Q: What does r2SCAN give for Ta₆Mo₂Os in C2/m?
A: The reflectivity (450 nm) is 56 %, the reflectivity (550 nm) is 55 %, the reflectivity (633 nm) is 57 % and the reflectivity (650 nm) is 57 %.

Task: estimate the r2SCAN result for DyPt₂Si in Pnma.
Answer: reflectivity (450 nm) 48 %, reflectivity (550 nm) 51 %, reflectivity (633 nm) 51 % and reflectivity (650 nm) 51 %

Q: What does r2SCAN give for LaPd₂Sn in P6₃/mmc?
A: The reflectivity (450 nm) is 36 %, the reflectivity (550 nm) is 34 %, the reflectivity (633 nm) is 37 % and the reflectivity (650 nm) is 39 %.

Q: What does r2SCAN give for ScZrAu2 in P4/mmm?
A: The reflectivity (450 nm) is 30 %, the reflectivity (550 nm) is 38 %, the reflectivity (633 nm) is 53 % and the reflectivity (650 nm) is 55 %.

Q: What does r2SCAN give for Ca₂Cu₇Al₃ in P2/m?
A: The reflectivity (450 nm) is 43 %, the reflectivity (550 nm) is 65 %, the reflectivity (633 nm) is 75 % and the reflectivity (650 nm) is 77 %.

Q: What does r2SCAN give for Y₂RuAl₃ in R-3m?
A: The reflectivity (450 nm) is 50 %, the reflectivity (550 nm) is 47 %, the reflectivity (633 nm) is 57 % and the reflectivity (650 nm) is 57 %.

Task: estimate the r2SCAN result for Sc5Pt4Au in P4/mmm.
Answer: reflectivity (450 nm) 16 %, reflectivity (550 nm) 46 %, reflectivity (633 nm) 63 % and reflectivity (650 nm) 65 %

Q: What does r2SCAN give for Sc₆Pd₅Sn in Cmmm?
A: The reflectivity (450 nm) is 27 %, the reflectivity (550 nm) is 35 %, the reflectivity (633 nm) is 49 % and the reflectivity (650 nm) is 52 %.